Computed values

optB88-vdW//rev-vdW-DF2 run on the reaction Si3H8* → SiH3SiH2SiH2* + H* on Ru/Si-terminated CsCl-type RuSi(110) precovered with 12.3 O per nm², 0.97 nm² cell (remark: the same calculation in rev-vdW-DF2 missed its lab check on clean surfaces' barriers; the layer has a lower arrangement that the search missed; the surface itself rearranges; counts from the reactant's rearranged layer; the search may have missed a lower arrangement of the layer; may include a further rebuilding of the surface; the clean surface was searched harder than the layer; it binds differently on the clean surface) finished: change in transition-state energy from the clean surface, with both energies relative to the gas = 2.84 eV
ωB97X-D3(BJ) run on gaseous MnEt(CO)5⁻, doublet, anion of: pentacarbonyl(ethyl)manganese finished: length of the shortest bond between central Mn and ligand C = 1.791 Å, maximum Mn–C distance (central atom to ligand) = 2.309 Å, smallest carbon–manganese–carbon angle = 81 deg, largest ∠C–Mn–C = 177 deg
rev-vdW-DF2 run on bare rhodium (111) substrate, band of the C-C stretch of CH bonded to two C and Rh (mixed with the skeletal bend at Rh bonded to two C and 9 Rh; the lower in wavenumber of 2 such; one mode per cell) at the reacting site before the step C5H5* + H* → CpH (earlier: CpH dissociates at a bond to H), A_cell = 1.0 nm² (remark: such values missed their lab check in r2SCAN+rVV10) finished: ν̃_harm = 974 cm^-1
HSE06 ΔSCF on r²SCAN+rVV10 geometries run on HfO₂ (amorphous, 6.7 surface OH per nm²), surface Hf atom (bonded to 6 O, and to Cl of the adsorbate; 3.1 Å below the adsorbate-free surface's top heavy atom) beside the adsorbed product of the step O-H* + TaCl5 → O-TaCl4* + HCl, 0.84 nm⁻² coverage (remark: its lab check passed, but had no case like this; one small patch, and a learned potential made the glass; the product may have lower forms; less sure for a transition metal in a compound) finished: Hf 4f7/2 chemical shift referenced to the substrate's own Hf 4f7/2 line = 0.58 eV
G0W0@ωB97X-D3(BJ)//ωB97X-D3(BJ) run on gaseous AlH(NH2), name: amidohydridoaluminium (remark: not checked against measurements) finished: binding energy of the occupied level numbered 7 from the HOMO, degenerate sets counted once = 16.5 eV, binding energy of the occupied level numbered 8 from the HOMO, degenerate sets counted once = 26.2 eV
r²SCAN run on amorphous Si₃N₄ with one added W atom, mean of per-cell minimum-energy sites (remark: not checked against measurements; a learned potential made the glass; the guest binds to a flaw of the glass in some cells) finished: charge-state transition level (3+/4+) referenced to the VBM = 0.11 eV, charge-state transition level (2+/3+) referenced to the VBM = 0.49 eV, charge-state transition level (1+/2+) referenced to the VBM = 1.29 eV, charge-state transition level (0/1+) referenced to the VBM = 1.40 eV
HISS run on an O vacancy near the interface of amorphous La2O3 on amorphous SiO2, 4.1 Å into the amorphous La2O3 from interface 1, at a site bonded to 4 La, Fermi level at the VBM of amorphous La2O3, against O2 molecules (remark: one site in one model; a nearby site is lower; a lower state of another sort isn't counted; a lower structure may be missing; not checked against measurements) finished: defect formation energy in charge state +2 = -2.00 eV
PBEsol on HSE06 geometries run on cassiterite (SnO₂), Zn–N complex (Zn(Sn)–N(O)), charge 0, spin 1/2, about C1 symmetry, nucleus: O with 1 N at 1.34 Å, 1 Zn at 2.15 Å and 1 Sn at 2.27 Å, part of the defect, 1.34 Å from the atom with the most spin finished: isotropic part of the ¹⁷O hyperfine tensor = -18.6 MHz, electron–nuclear dipolar coupling constant T for ¹⁷O (A∥ = A_iso + 2T) = -43.2 MHz, N↑ − N↓ in the atom's Voronoi cell = 0.253 electrons
HSE06 (partly with r²SCAN force constants) + T-matrix run on 3C-SiC, substitutional Se on the C site (Se(C)), in the q = +2 charge state (remark: not checked against measurements; the defect's scattering is probably a little low; a charged defect's resonance can depend on the cell's size) finished: minimum resonant phonon-scattering frequency, sharp or broad, from the phase shifts δ(ω) = 5.4 THz
rev-vdW-DF2 on r²SCAN+rVV10 geometries run on one Pb atom on a free-standing 1H-MoSe₂ sheet with an O impurity on one Se site of the upper surface (remark: not checked against measurements; assumes that the spin changes freely) finished: through-layer migration barrier for an atom landing on the upper face, relative to its landing site = 5.12 eV, penetration barrier from below, relative to the landing site = 4.74 eV
r²SCAN+rVV10 run on initially clean bixbyite In₂O₃(111) after adsorption of 6.8 HCl/nm², A = 1.78 nm² per surface cell (remark: a rebuilt layer, which a real surface needn't reach) finished: initial mean bond distance to back-bonded In neighbours, intact bonds, for surface O that takes up 1 added H = 2.148 Å, mean bond distance from surface O carrying 1 added H to its back-bonded In neighbors, intact bonds, after modification = 2.216 Å
rev-vdW-DF2 run on a-InGaZnO₄ terminated by OH at an areal density of 6.9 nm⁻², band of the bend of OH bonded to two Zn (the lower in wavenumber of 2 such; one mode per cell) at the reacting site before the step O-H* + O-AlCl2* → (O)2AlCl* + HCl (earlier: AlCl3 monomer binds at O-H and loses Cl as HCl), A_cell = 1.2 nm² (remark: such values missed their lab check in r2SCAN+rVV10; one small patch, and a learned potential made the glass; other bonds also changed, which the equation doesn't show) finished: ν̃_harm = 731 cm^-1